crystal; space group; case; theory; remark; result
Si; #194; hexagonal-diamond structure, in tension along [10-10], other stresses relaxed; r2SCAN meta-GGA; on a k-mesh that may miss the band edges; calculated band gap at 27.5% tensile strain 0.00 eV
SiO2; #136; rutile-type, [110] uniaxial tension, all other stress components relaxed; r2SCAN meta-GGA; "past the first instability in r2SCAN; on a coarse k-mesh that may miss the band edges"; energy gap Eg at the strain of maximum r2SCAN stress 5.21 eV